DFT results

gas-phase abstraction Mo((CH3)3CN)2Cl2 + CH3 → Mo((CH3)3CN)2Cl + CH3Cl by r2SCAN-D4//ωB97X-D3(BJ) (remark: the same calculation in ωB97M-V missed its lab check on transition metals' reaction enthalpies) -> ΔrH(298 K) 87.1 kJ mol⁻¹
bare (001) surface of C54-TiSi₂, surface Ti atom (bonded to 7 Si, and to N of the adsorbate; 0.2 Å above the adsorbate-free surface's top heavy atom) beside reacted HfCp(NMe2)3 (split into C6H18HfN3 (on Si and Ti) and C5H5 (on Ti)), adsorption density 0.64 nm⁻² by r2SCAN ΔSCF on r2SCAN+rVV10 geometries (remark: its lab check passed, but had no case like this; the thin slab distorts; the surface is metastable, as it has a lower form; other products may be lower) -> Ti 2p3/2 BE shift from the substrate signal 0.71 eV, initial-state term of ΔEB(Ti 2p3/2) relative to the substrate line 1.03 eV, final-state relaxation term in BE(Ti 2p3/2) − BE(substrate Ti 2p3/2) -0.32 eV
cubic tantalum carbide TaC (space group #225), bound He–vacancy pair, with the vacancy on the Ta site,, He adjacent to 6 C, incl. Ta vacancy formation, μ_He from He(g), μ_Ta from pure Ta by r2SCAN+rVV10 on rescaled r2SCAN geometries (remark: not checked against measurements) -> solution energy E_sol excluding zero-point energy 4.47 eV, energy of solution corrected for zero-point vibrations using r2SCAN frequencies 4.58 eV
the reaction NH3* → NH2* + H* on Al-terminated D023-ZrAl3(110) by optB88-vdW//rev-vdW-DF2 (remark: not checked against measurements) -> ΔE_rxn (species adsorbed separately) -0.92 eV
the aqueous oxidation of the Ge-Si bond of Ge(SiH3)3-SiH3 (a cluster model of SiGe) by H2O2 with F⁻, 3 further explicit waters, etchant at 1 mol/L, its parts already together, a second alternative to the lowest path found, multistep oxidation by ωB97M-V/C-PCM//B3LYP-D4 (remark: this method missed its lab check; ωB97M-V's barriers for Ge and SiGe are far above those from measured etch rates) -> maximum Gibbs energy rise from the reactants or any minimum to a later transition state at 25 °C 89.6 kJ mol⁻¹
bixbyite In₂O₃, N interstitial, total magnetic moment 1 μB for q = +4 and 0 μB for q = +3, metastable configuration at q = +3 by HISS (remark: the same atoms are lower as another defect; the host also self-traps holes; such barriers missed their lab check, and real ones can be far lower) -> classical hole capture barrier at charge +3 from the configuration coordinate diagram 0.13 eV, Marcus barrier for hole capture in charge state +3 0.13 eV
zinc-blende Ge₀.₅Si₀.₅ (space group #216), C interstitial, ordered structure, charge state +1, 1 unpaired electron, free-carrier scattering neglected, defect concentration 1 × 10²⁰ cm⁻³ by r2SCAN + T-matrix and Boltzmann transport (remark: this method missed its lab check on dopants that give free carriers; leaves out scattering by the defect's spin or reorientation; the real, disordered material conducts heat much less well) -> κph at T = 200 K 63.5 W/(m·K), κph at T = 400 K 37.4 W/(m·K), κph at T = 600 K 28.2 W/(m·K)
monoclinic Ga₂O₃, vacancy–In complex (V_Ga–In_Ga), charge -2, spin 1/2, on the Ga site with 4 O at a mean 1.84 Å and the Ga site with 6 O at a mean 2.00 Å, about Cs symmetry, nucleus: Ga with 6 O at 1.91 to 2.11 Å, 1.97 Å from the atom with the most spin, mean of 2 alike by DD-PBE0 on HSE06 geometries (remark: the isotropic part lacks core polarization) -> isotropic hf interaction constant a of ⁶⁹Ga -84.4 MHz, anisotropic part (A∥ − a_iso)/2 of the ⁶⁹Ga hyperfine interaction -0.69 MHz
4H-SiC, Mg–B complex (Mg_Si–B_Si), 4H polytype, charge -2, spin 1/2, on the quasi-cubic site of Si and the quasi-cubic site of Si, about C1 symmetry, nucleus: Si with 4 C at 1.87 to 1.91 Å, 1.88 Å from the atom with the most spin by PBEsol on HSE06 geometries (remark: the isotropic part lacks core polarization) -> isotropic ²⁹Si hyperfine parameter A_iso 20.1 MHz, axial spin-dipolar term b of the ²⁹Si A-tensor (A∥ = a_iso + 2b) 0.63 MHz
amorphous In-Ga-Zn oxide (In:Ga:Zn = 4:2:3), Ga atom (bonded to 5 O; 3.54 Å from the defect) at an O vacancy holding one H (charge -1; as H on metal; the missing O was bonded to 1 In, 1 Ga and 1 Zn; nearest metals Ga at 1.8 Å, Zn at 2.5 Å, In at 2.6 Å, Zn at 3.0 Å and In at 3.5 Å) by HSE06 on r2SCAN geometries (remark: such values missed their lab check; a learned potential made the glass; it may ionize in a larger cell; metals trap two of the electrons, and in HSE06 such forms are almost never as stable as charge +1) -> ⁷¹Ga quadrupole coupling constant (C_Q) 22.4 MHz
amorphous In-Ga-Zn-O (In:Ga:Zn = 1:2:1), Zn atom (bonded to 4 O; 2.21 Å from the defect) at interstitial H (charge -1; as a hydroxyl; nearest metals Zn at 2.2 Å, Ga at 2.2 Å, In at 2.7 Å, Zn at 2.8 Å and Ga at 3.1 Å) by r²SCAN (remark: not checked against measurements; a learned potential made the glass; metals trap two of the electrons, and in HSE06 such forms are almost never as stable as charge +1; without the cell's charged background, about 0.2 eV higher per unit of positive charge; with the core hole its sign may differ) -> initial-state Zn 1s core-level binding energy shift relative to the Zn average in the defect-free film -0.07 eV, defect-induced initial-state shift in the Zn 1s binding energy of the same atom 0.39 eV
SiH₂Cl₂/Rh(100) by RPBE//rev-vdW-DF2 (remark: the same calculation in rev-vdW-DF2 missed its lab check; some starts fell apart, so it may be short-lived) -> adsorption energy (negative values indicate binding) 0.39 eV, formation energy E_f with respect to gaseous HCl, SiH₄ and H₂ -1.04 eV
SiMe2(NMe2)2 adsorbed on hydroxylated wurtzite ZnO(0001), with 5.6 bridging OH per nm², molecular adsorbate, areal density 0.92 nm⁻² by HSE06-D3//r2SCAN+rVV10 (remark: not checked against measurements; the slab has an unscreened polarization field; a bond of the surface opens) -> E_ads (negative for stable adsorption) -1.40 eV
amorphous InGaO_x (In/Ga = 1/5), In atom (bonded to 5 O; to 6 O without the defect; 2.30 Å from the defect) at an O vacancy (charge +2; the missing O was bonded to 1 In and 2 Ga; nearest metals Ga at 2.2 Å, In at 2.3 Å, Ga at 2.7 Å, Ga at 2.9 Å and Ga at 3.3 Å) by r²SCAN (remark: such values missed their lab check, which had only other elements; a learned potential made the glass) -> ¹¹⁵In C_Q 207 MHz, quadrupole asymmetry parameter η 0.45
zircon (ZrSiO₄), As interstitial by HSE06 (remark: a lower state may be missing; this method missed its lab check) -> highest stable charge q 5 e, lowest stable charge state -3 e
clean hexagonal La₂O₃(0001), ordered monolayer of the phosphonic acid C18H39O3P (R-PO(OH)2 → RPO3H* + H*, R = octadecyl, H* on a surface anion), 2.99 × 10¹⁴ molecules/cm², 2 per cell by rev-vdW-DF2 (remark: this kind of calculation missed its lab check; such tilts were far too large; protons moved, so the layer isn't quite the equation's product; includes a rearrangement of the surface) -> average tilt of the tails away from the perpendicular to the surface 58.5 °
(0001) face of ruthenium with 25% of its hcp hollows filled by oxygen in a 2×2 superstructure, C atom (in C2H5; bonded to 3 H and C) of reacted ZnEt2 (split into C2H5Zn (on Ru) and C2H5 (on Ru)), adsorption density 0.57 nm⁻² by PBEsol ΔSCF on r2SCAN+rVV10 geometries (remark: not checked against measurements; other products may be lower) -> ΔBE (C 1s, adsorbate-free surface WF added) vs. C bonded to 3 H and C in DEZn gas -0.76 eV
wurtzite GaN (space group #186), vacancy–As complex (V_N–As_N), overall spin moment 1 μB when the defect charge is +2, 0 μB when it is +1 by HSE06 + one-dimensional multiphonon theory (remark: one charge is never the lowest (negative U); such values missed their lab check badly, and real capture can be far faster) -> hole capture cross-section σp at 300 K via direct multiphonon emission, defect charge q = +1 before capture 7.2e-17 cm², hole capture cross-section σp at 150 K via direct multiphonon emission, defect charge q = +1 before capture 1.7e-17 cm², hole capture cross-section σp at 450 K via direct multiphonon emission, defect charge q = +1 before capture 1.3e-16 cm², hole trapping coefficient at 300 K via direct multiphonon emission, trap charge state +1 prior to capture 7.2e-10 cm³/s, activation energy of the hole capture cross section near 300 K for charge state +1 0.04 eV
Al_Si substitution at the coincidence-site-lattice interface between tetragonal MoSi₂(110) and bcc Ta(110), energetically preferred site, coverage of one solute per 1.06 nm², surface cells matched 3:7, misorientation 24.7°, Ta in-plane strains 1.4% and -3.1% by r²SCAN (remark: an idealized interface, with no sites tried inside the Ta) -> shortest Al-Si distance from the solute 2.60 Å, shortest Al-Mo distance from the solute 2.62 Å, QTAIM charge of the Al solute 1.94 e, Voronoi polyhedral volume of the Al solute atom 13.7 Å³
amorphous In-Ga-Zn-O (In:Ga:Zn = 1:4:1), 102 O atoms, undefected host, quenched structure no. 7 by LAK on r2SCAN geometries (remark: such values missed their lab check; a learned potential made the glass) -> mean absolute C_Q(¹⁷O) (all sites) 4.04 MHz, mean abs(C_Q) of ¹⁷O (3 sites, O–metal CN = 2) 5.29 MHz, mean abs(C_Q) of ¹⁷O (67 sites, O–metal CN = 3) 4.73 MHz, mean abs(C_Q) of ¹⁷O (32 sites, O–metal CN = 4) 2.48 MHz
hexagonal molybdenum phosphide MoP (space group #187), diffusion of interstitial Pd by r²SCAN (remark: not checked against measurements) -> migration barrier Em (∥ [001]) 1.91 eV, migration energy for three-dimensional diffusion 1.92 eV, formation energy of the highest transition state for Pd migration, referenced to bulk Pd 7.03 eV
amorphous In-Zn oxide (In:Zn = 1:5), O atom (bonded to 4 Zn; 3.83 Å from the defect) at interstitial H (charge -1; as a hydroxyl; nearest metals Zn at 2.4 Å, Zn at 2.4 Å, Zn at 2.5 Å, Zn at 2.6 Å and Zn at 2.6 Å) by LAK on r2SCAN geometries (remark: such values missed their lab check; a learned potential made the glass; it may ionize in a larger cell; metals trap two of the electrons, and in HSE06 such forms are almost never as stable as charge +1; includes a lasting rearrangement of the glass) -> ¹⁷O quadrupole coupling constant (C_Q) 1.87 MHz
the reaction Pt(cyclo[CH2CH2CHCHCH2CHCHCH])(CH3)2* → Pt(CH3)2* + cyclo[CH2CH2CHCHCH2CHCHCH]* on Pt(111) by rev-vdW-DF2 -> platinum-carbon distance in the activated complex (bond being broken) 2.56 Å, ν_imag of the transition state (magnitude, slab frozen) 78 cm⁻¹, total net Bader charge of the adsorbed species in the TS geometry 0.41 e, zero-point energy contribution to the forward activation barrier -0.05 eV
baddeleyite-type HfO₂, Lu–La complex (Lu_Hf–La_Hf), charge -1, spin 1/2, about C1 symmetry, nucleus: O with 1 Hf at 2.07 Å, 1 O at 2.13 Å, 1 Lu at 2.14 Å and 1 La at 2.30 Å, with the most spin by HSE06 (remark: this charge is never the stable one) -> isotropic ¹⁷O hyperfine constant A_iso -55.0 MHz, anisotropic part b of the ¹⁷O hyperfine interaction (A∥ = a_iso + 2b) -88.0 MHz, ¹⁷O quadrupole coupling constant -9.46 MHz, η 0.23, N↑ − N↓ in the atom's Voronoi cell 0.535 electrons, site-projected net spin of s character (PAW sphere) 0.010 electrons